Calculated properties

Calculations on the surface reaction Mo((CH$_{3}$)$_{3}$CN)2Cl$_{2}$(a) → Mo((CH$_{3}$)$_{3}$CN)2Cl(a) + Cl(a) on Mo(110) with a preadsorbed B density of 24.0 nm⁻² (1.75 nm² cell) with optB88-vdW//rev-vdW-DF2 (remark: the same calculation in rev-vdW-DF2 missed its lab check on clean surfaces' barriers; the barrier may be far too high, as the path may not begin at the reactant's lowest pose; the search may have missed a lower arrangement of the layer; no saddle was found on the path; the clean surface's value is doubtful) yield a gas-referenced peak energy of the proposed pathway relative to that on the bare surface of 2.87 eV.